Simulation summary

Calculations on the band of the antisymmetric Mo-Cl stretch of Cl bonded to Mo (the higher in wavenumber of 2 such; one mode per cell) at the reacting site after the step O-MoCl4* + SiH4 → O-MoHCl3* + SiH3Cl (earlier: MoCl5 binds at O-H and loses Cl as HCl) on OH-terminated α-cristobalite SiO2(101) with 4.9 single Si-OH groups per nm² (1.6 nm² surface cell) with GGA-PBEsol (remark: such values missed their lab check in r2SCAN+rVV10; the product may have lower forms; less sure, as it couples to atoms that were held) yield a harmonic wavenumber of 423 cm-1.